DFT results

- HfGe2 [Cmcm], +0.75% biaxial strain in the (001) plane: r²SCAN+D3(BJ)-ATM theoretical VBM–CBM gap 0.00 eV [measured: unstrained HfGe2 (Cmcm): band gap 0 eV (a metal, no gap)]
- wurtzite zinc sulfide [P63mc], +1.2% [11-20] uniaxial strain: M06-SX theoretical VBM–CBM gap 3.54 eV [measured: unstrained ZnS (2H, P63mc): band gap 3.91 eV (2 K, gap at Gamma)]
- ordered AlP0.5Sb0.5 [Pmc21], 4 GPa: HLE17 theoretical VBM–CBM gap 1.63 eV
- MgB2GeO6 [R-3]: AM05 theoretical VBM–CBM gap 4.60 eV
- RuRhPt2 [P4/mmm]: hybrid DFT (HSE06) theoretical VBM–CBM gap 0.00 eV
- SbAsP2 [Cm]: HSE06+D3(BJ) (remark: doubtful: it relaxed to a cell whose proportions differ from the given one's by over 8%) theoretical VBM–CBM gap 0.00 eV
- Cs4Pt2S2TeSe [Cm]: evGW0@PBEsol theoretical VBM–CBM gap 2.28 eV
- Rb2CsKAg4Se4 [C2/m], with the lattice vectors of Rb2CsKAg4Te4: hybrid DFT (HSE06) theoretical VBM–CBM gap 0.93 eV
- AgCd2GaTe4 [I-42m], +0.5% (001) biaxial strain: mBJ theoretical VBM–CBM gap 1.41 eV
- Pb2Cd2S3Se [R-3m], +2.4% [1-100]/[0001] shear strain: DSH+SOC theoretical VBM–CBM gap 0.81 eV
- RuN2 [Pnnm], +4.5% uniaxial strain along [001], other dimensions held: HSE12s theoretical VBM–CBM gap 0.00 eV
- GaSe [C2/m], on the lattice of GaTe: HSE06+D3(BJ) theoretical VBM–CBM gap 1.33 eV [measured: unstrained GaSe (layered): band gap 2.05 eV]
- TaCu5Al4 [P4/mmm], on the lattice of TaRu5Al4: HSEsol theoretical VBM–CBM gap 0.00 eV
- ZrAuAl [P-6m2]: DFT-PBEsol theoretical VBM–CBM gap 0.00 eV
- SbAsO4 [I41/a]: PBEsol0 theoretical VBM–CBM gap 4.23 eV
- Rh3In [Pm-3m]: HISS theoretical VBM–CBM gap 0.00 eV
- TlCdFCl2 [P21/m]: DFT (LDA) theoretical VBM–CBM gap 3.28 eV
- AlB2N3 [P3m1], 5 GPa: hybrid DFT (HSE06) theoretical VBM–CBM gap 4.39 eV
- Ca2CuAuZn4Sn2 [Amm2]: hybrid DFT (HSE06) theoretical VBM–CBM gap 0.00 eV
- TiRuAs [P-62m]: TPSS theoretical VBM–CBM gap 0.00 eV
- Cd2Zn3Se3Te2 [R3m], +0.5% (11-20) biaxial strain: WC theoretical VBM–CBM gap 0.00 eV
- GaAlSe3 [Cc], with the lattice vectors of GaAlS3: hybrid DFT (HSE06) theoretical VBM–CBM gap 2.30 eV
- Mg6IrRh2Cu3 [C2/m], 12 GPa: r²SCAN+SOC theoretical VBM–CBM gap 0.00 eV
- Ba2Y2AgAuSe2Te4 [Amm2]: DFT (r2SCAN) theoretical VBM–CBM gap 1.14 eV
- YO2 [Amm2]: hybrid DFT (HSE06) theoretical VBM–CBM gap 4.45 eV
- BaAgSeF [P4/nmm], under uniaxial strain of +3% in the [100] direction, other dimensions fixed: hybrid DFT (HSE06) theoretical VBM–CBM gap 2.09 eV
- YScZnAg [P4mm]: TPSS theoretical VBM–CBM gap 0.00 eV
- PbHg2ZnTe4 [P3m1]: GW (G0W0 from HSE06) (remark: doubtful: the step to a band edge, which was taken from another method's bands, may not hold here) theoretical VBM–CBM gap 0.76 eV
- half-Heusler ZrNiGe [F-43m], +3% biaxial strain in the (001) plane, other dimensions held: DD-RSH-CAM theoretical VBM–CBM gap 0.30 eV
- KMgAuSe2 [P2/c]: DD-RSH-CAM theoretical VBM–CBM gap 3.73 eV
- NbIr3 [Pm-3m], +0.75% biaxial strain in the (001) plane: LDA (VWN) theoretical VBM–CBM gap 0.00 eV
- HfTaSe2Te2 [P-3m1]: rVV10 theoretical VBM–CBM gap 0.00 eV